MGGAC predicts that orthorhombic Co₆NiPt (space group Pmm2) has a density of states N(E) averaged over approximately E_F ± 0.2 eV of 0.720 states/eV per atom, a spin polarisation near the Fermi level of -62.31 % and a largest on-site spin moment of 1.964 Bohr magnetons.
r²SCAN predicts that tetragonal Al₄RuTi₃ (space group P4/mmm) has a density of states N(E) averaged over approximately E_F ± 0.2 eV of 0.811 states/eV per atom, a Hill-averaged shear modulus G_H of 62.83 GPa, a Young's modulus (Voigt–Reuss–Hill average) of 163.9 GPa, an elastic constant C11 of 199.9 GPa, an elastic constant C12 of 99.66 GPa and an elastic constant C13 of 125.2 GPa.
GGA-PBEsol predicts that orthorhombic F₅Hf₂O (space group Immm) has a density of states N(E) averaged over approximately E_F ± 0.2 eV of 0.382 states/eV per atom.
r²SCAN gives cubic BMn₆Zr₂ (space group Fm-3m) a density of states N(E) averaged over approximately E_F ± 0.2 eV of 0.588 states/eV per atom, a spin polarisation near the Fermi level of -52.17 % and a largest on-site spin moment of 2.695 Bohr magnetons.
GGA-PBEsol predicts that trigonal GaNi₄SbZr₂ (space group P-3m1) (+2% uniaxial strain parallel to [1-100]) has a density of states N(E) averaged over approximately E_F ± 0.2 eV of 0.560 states/eV per atom, an E_strained − E_unstrained of 3.490 meV/atom and a uniaxial stress (tension positive) of 3.677 GPa.
GGA-PBEsol predicts that AuPbBi (space group P3m1) has a density of states N(E) averaged over approximately E_F ± 0.2 eV of 0.462 states/eV per atom and a mean Fermi velocity ⟨v_F⟩ of 9.486 10⁵ m/s.
TM predicts that orthorhombic CaCo₂GaY (space group Imm2) has a density of states N(E) averaged over approximately E_F ± 0.2 eV of 0.866 states/eV per atom.
rMGGAC gives tetragonal Au₂BiIn (space group P4/mmm) (-2.25% uniaxial strain parallel to [100]) (remark: doubtful: the run may have ended in a false, metastable or unconverged electronic or spin state) a density of states N(E) averaged over approximately E_F ± 0.2 eV of 0.423 states/eV per atom and a mean Fermi velocity ⟨v_F⟩ of 10.01 10⁵ m/s.
DFT-LDA predicts that rhombohedral InSSc₂ (space group R-3m) (-3% uniaxial strain parallel to [1-100]) has a density of states N(E) averaged over approximately E_F ± 0.2 eV of 0.490 states/eV per atom, a mean Fermi velocity ⟨v_F⟩ of 4.039 10⁵ m/s, an E_strained − E_unstrained of 5.972 meV/atom and a uniaxial stress (tension positive) of -3.244 GPa.
r²SCAN-L predicts that tetragonal BaSr₅ (space group P4/mmm) has a density of states N(E) averaged over approximately E_F ± 0.2 eV of 1.449 states/eV per atom.
AM05 predicts that Ru2NiAl3 (space group P4/mmm) has a density of states N(E) averaged over approximately E_F ± 0.2 eV of 0.572 states/eV per atom.
GGA-PBEsol predicts that δ-NbNi₃ (applied [010]–[100] shear of +1.5%) has a density of states N(E) averaged over approximately E_F ± 0.2 eV of 0.647 states/eV per atom, an E_strained − E_unstrained of 0.547 meV/atom and a σ_shear of 0.946 GPa.